First-principles data

At the G₀W₀@r2SCAN + r2SCAN relaxation energies level, the point defect Ge_Se in zinc-blende ZnSe [F-43m] (remark: may be too deep; the host's gap may be too narrow; not converged with the cell's size; not checked against measurements) shows a double donor level (+/2+) above Ev of 0.61 eV.

According to HSE06 on r2SCAN geometries, an additional molybdenum atom in the amorphous AlN matrix (ground-state site in each structural model, averaged over models) (remark: not checked against measurements; a learned potential made the glass) has a transition level (3+/4+) above Ev of 0.72 eV, a triple donor level (2+/3+) above Ev of 1.30 eV, a double donor level (+/2+) above Ev of 1.59 eV and a donor level (0/+) above Ev of 2.15 eV.

According to HISS, the point defect S_O in alpha-Al2O3 (overall spin moment 1 μB when the defect charge is +3, 0 μB when it is +2, metastable arrangement when it is +2) (remark: it has rearranged away from the named sites; one charge is never the lowest (negative U); this method missed its lab check) has a triple donor level (2+/3+) above Ev of 2.35 eV and a triple donor level (2+/3+) below Ec of 7.09 eV.

According to DD-r2SCAN, the C_Si-Cu_i associate in diamond cubic Si (overall spin moment 1 μB when the defect charge is 0, 0 μB when it is -1, metastable arrangement when it is 0) (remark: one charge is never the lowest (negative U); the pair isn't bound at some charges) has an acceptor level (-/0) above Ev of 0.76 eV and an acceptor level (-/0) below Ec of 0.39 eV.